DFT results

PBEsol predicts that the band of the bend of OH bonded to Hf (one mode per cell) at the reacting site before the step OH* + EtSH → SEt* + H2O on hydroxylated m-HfO2(-111) (2.3 terminal OH and 2.3 μ-OH per nm²) (computational cell 1.3 nm² in area) (remark: not checked against measurements) has an infrared band strength per cell for out-of-plane polarisation of 18 km/mol. RPBE//r2SCAN+rVV10 predicts that the reaction 1/2 H2(g) → H(surface) on initially bare diamond(100), with symmetric dimers (2×1), after adsorbing 4.0 H per nm² (1.01 nm² cell) (remark: r2SCAN+rVV10 missed its lab check on metals; r2SCAN+rVV10's magnetism here may be an artefact) has an average reaction energy from zero to this coverage of -1.87 eV and a mean reaction energy between 2.0 nm⁻² and this coverage of -1.87 eV. DD-RSH-CAM gives an Au_Si center in diamond cubic elemental silicon [Fd-3m] a highest thermodynamically stable charge state of 1 e and a lowest stable defect charge state of -1 e. r2SCAN-D4//ωB97X-D3(BJ) gives electron attachment to an isolated GeCl2(NH2)2 molecule with dissociation into neutral GeCl2(NH2) and the NH2⁻ anion (remark: not checked against measurements) a 0 K thermochemical threshold energy of 2.80 eV. ωB97M-V/C-PCM//B3LYP-D4 predicts that HBr attack on a GeH2(OH)-TeGeH3 cluster representing GeTe with Ge–Te bond rupture in aqueous medium (1 M pre-complexed etchant, +3 explicit H2O, direct reaction, no adduct formed) (remark: this method missed its lab check; the change with temperature is unreliable; the vibrations don't confirm a saddle) has a lg(k/s⁻¹) per bond from Eyring theory at 80 °C and c(preassociated etchant) = 1 mol/L of 0.9. HSE06 gives the molecular H2 interstitial defect in amorphous InGaO (In/Ga = 3/1) (averaged over sites lining the voids) (remark: a learned potential made the glass; not checked against measurements) a minimum energy barrier for a single hop from H2 to one H on a metal atom plus a hydroxyl, charge 0 of 0.61 eV and a minimum Ea for one intersite jump of H2 (q = 0) of 0.75 eV. r2SCAN predicts that a Zn atom (bonded to 4 O; 3.70 Å from the defect) at an O vacancy (charge 0; the missing O was bonded to 2 In and 1 Zn; nearest metals Zn at 1.6 Å, In at 1.9 Å, In at 2.3 Å, Zn at 2.7 Å and Zn at 3.1 Å) in amorphous In-Zn oxide (In:Zn = 1:3) (remark: not checked against measurements; a learned potential made the glass; it may ionize in a larger cell; with the core hole its sign may differ) has an initial-state zinc 1s core-electron binding energy minus its mean value in the film without defects of -0.14 eV and an initial-state ΔBE(Zn 1s) vs. the same atom without the defect of 0.01 eV. optB88-vdW//r2SCAN+rVV10 predicts that the reaction [C5H7O2]* + TiCl4 → Cl* + [C5H7O2]TiCl3 at a full inhibitor layer of acetylacetone (enol) (bound by Hacac + NH2* → C5H7O2* + NH3; 3.4 per nm²) on a-Si3N4 with 4.3 NH2/nm² and 4.3 NH/nm² (1.16 nm² of surface per supercell) (remark: not checked against measurements; a higher saddle may lie on the way; its edge-sharing tetrahedra may be unusually reactive; one patch of a glass that a learned potential made; the slab has a lower form) has an apparent activation energy relative to the separated reactants of 2.29 eV and an activation energy from the adsorbed state of 3.38 eV. optB88-vdW//rev-vdW-DF2 predicts that CHCNC* → CHC* + CN* on Ru(10-15) (remark: the same calculation in rev-vdW-DF2 missed its lab check) has a forward activation barrier from the adsorbed reactant of 0.57 eV. r2SCAN+rVV10 predicts that wurtzite AlN co-doped with 12.5% Mg and 12.5% Zr on the cation sublattice, with the dopants restricted to every other basal plane (fully relaxed Al36Mg6Zr6N48 supercell, single-domain) (remark: not checked against measurements) has a second-order elastic constant C11 of 326 GPa, a second-order elastic constant C12 of 135 GPa, a second-order elastic constant C13 of 117 GPa, a second-order elastic constant C33 of 287 GPa and a second-order elastic constant C44 of 95 GPa. r2SCAN gives a Ga atom (bonded to 4 O; 3.04 Å from the defect) at interstitial H (charge -1; as a hydroxyl; nearest metals Ga at 2.2 Å, Zn at 2.4 Å, Ga at 2.4 Å, In at 2.9 Å and Ga at 3.0 Å) in non-crystalline InGaZnO4 (remark: such values missed their lab check; a learned potential made the glass; metals trap two of the electrons, and in HSE06 such forms are almost never as stable as charge +1; includes a lasting rearrangement of the glass) a gallium-71 quadrupolar coupling C_Q of -11.0 MHz and a ηQ of 0.79. r2SCAN+rVV10 gives TiBr4 adsorbed on bare anatase TiO2(101) (coverage 0.86 per nm², intact) a shortest adsorbate–surface Br–Ti distance of 2.56 Å, a shortest adsorbate–surface Ti–O distance of 1.92 Å and a largest change in d(Br–Ti) from the free to the adsorbed molecule of 0.378 Å. r2SCAN+rVV10 predicts that Pca2₁ HfO2 with 6.25% Nb on cation sites and 3.12% N on anion sites (zero external stress, random alloy modelled by one Hf30Nb2O62N2 SQS) has a Q_Bader(Nb), mean of 2.78 e, a Q_Bader(Hf), mean of 2.73 e, a Q_Bader(O), mean of -1.36 e and a Q_Bader(N), mean of -1.59 e. r2SCAN ΔSCF on r2SCAN+rVV10 geometries gives a surface Ti atom (bonded to 5 N, and to N of the adsorbate; 0.1 Å below the adsorbate-free surface's top heavy atom) beside intact adsorbed Hf(NMe2)4 on clean TiN(100) surface (coverage = 0.86/nm2) (remark: its lab check passed, but had no case like this) a Ti 2p3/2 core-level shift with respect to the substrate line of -0.10 eV, a Ti 2p3/2 CLS in the initial-state approximation, relative to the substrate peak of -0.13 eV and a Ti 2p3/2 core-level shift from the substrate line (final-state part only) of 0.03 eV. optB88-vdW//rev-vdW-DF2 predicts that the elementary step BH2* + * → BH* + H* on W(110) (remark: not checked against measurements) has a reaction energy at infinite separation of the adsorbed species of -0.02 eV. transition-state theory on r2SCAN+rVV10 predicts that a silicon adatom on iridium (111) (remark: this method missed its lab check on barriers) has a jump rate per path along the easiest diffusion direction at 25 °C of 6.7e+06 s⁻¹, a jump rate per path along the easiest diffusion direction at 100 °C of 1e+08 s⁻¹, a jump rate per path along the easiest diffusion direction at 250 °C of 2.3e+09 s⁻¹ and a jump rate per path along the easiest diffusion direction at 400 °C of 1.3e+10 s⁻¹. r2SCAN predicts that cerium(IV) oxide [Fm-3m] (cubic fluorite, shear plane (001), shear direction [110], all other σij = 0) has a true stress in shear at 1.4% strain of 0.76 GPa, a true stress in shear at 3.5% strain of 1.91 GPa, a true stress in shear at 7% strain of 3.75 GPa, a true stress in shear at 10.5% strain of 5.48 GPa, a true stress in shear at 14% strain of 7.06 GPa and a true stress in shear at 17.5% strain of 8.40 GPa. LAK on r2SCAN geometries predicts that an In atom (with a share of the trapped electrons; neighbours O at 2.01, 2.15 and 2.17 Å; nearest metal In at 2.73 Å; 5.79 Å from the defect) at interstitial H (charge -1; as a hydroxyl; nearest metals In at 2.6 Å, In at 2.7 Å, In at 2.8 Å, In at 2.9 Å and In at 3.0 Å) in amorphous In2O3 (remark: such values missed their lab check, which had only other elements; a learned potential made the glass; metals trap two of the electrons, and in HSE06 such forms are almost never as stable as charge +1; includes a lasting rearrangement of the glass; the sign means little, as η is near 1) has a ¹¹⁵In NMR quadrupolar coupling parameter C_Q of 347 MHz and a ηQ of 0.97. RPBE//rev-vdW-DF2 gives *BH2N(C(CH3)(NCH3))(CH3) → *Me-amd + *BH2 over Cu(111) (Me-amd: N,N'-dimethylacetamidinate) (remark: the reactant is unbound in this method, so this means little) a forward activation barrier from the adsorbed reactant of 1.11 eV. CCSD(T)//ωB97X-D3(BJ) gives electron-attachment-induced CF3 loss from gas-phase Al(CF3)2 giving Al(CF3)⁻ (remark: not checked against measurements) a 0 K thermochemical threshold energy of 0.88 eV. HSE06 on r2SCAN geometries gives a Ga atom (bonded to 5 O; 3.13 Å from the defect) at interstitial H (charge -1; as H on metal; nearest metals Ga at 1.5 Å, Ga at 2.8 Å, Ga at 3.1 Å, Ga at 3.3 Å and In at 3.4 Å) in amorphous In-Ga mixed oxide with a molar In-to-Ga ratio of 1:5 (remark: such values missed their lab check; a learned potential made the glass; usually not the lowest form at this charge) a gallium-71 quadrupolar coupling C_Q of 13.7 MHz. HSE06 gives La incorporated in place of Hf in a stack of (010)-oriented monoclinic HfO2 between (110)-oriented tungsten electrodes with 5.6 additional O per nm² (interface 1, 2.7 Å from the electrode's outer plane, site bound to 6 O, 9.4×10¹³ /cm²) (remark: one site in one model; another form of the defect shifts it differently; only its sign was checked against measurements) an electron barrier shift (positive for an increase in effective work function) of 0.30 eV. BEEF-vdW on rescaled rev-vdW-DF2 geometries gives substitutional N at a lattice site 0.7 Å below the stepped Rh(211) surface (N does not stay on-site when relaxed) (remark: the same calculation in rev-vdW-DF2 missed its lab check on pure metals; metastable, as a structure with a displaced host atom lies over 1 eV lower) an energy change on replacing one rhodium atom with nitrogen drawn from gaseous NH3 less 3/2 H2, the removed atom going to solid rhodium of 2.17 eV and an E_segr from a like site at 4.5 Å depth to this site (negative if exothermic) of -1.40 eV. ωB97M-V/SMD//B3LYP-D4 with 12 explicit outer waters plus a DLPNO-CCSD(T) correction found without them gives the aqueous equilibrium [Co(H2O)6]³⁺ + C3H2O4²⁻ ⇌ [Co(C3H2O4)(H2O)4]⁺ + 2 H2O (ligand, in any protonation state: malonate) (remark: the same calculation in ωB97M-V/SMD missed its lab check; the method's mean absolute error on like measurements is 2.3 log units; a structure keeps a stray imaginary mode) a log10 of the association constant at 25 °C of 18.8.